crystal; functional; ideal work of separation (W_sep) [J m-2]; closest atomic contact across the interface [Å]; interface dipole potential [eV]
CaTe(100) (Fm-3m) on an YInO3(10-10) (P6_3cm) substrate; r2SCAN+rVV10; 1.48; 2.26; 1.34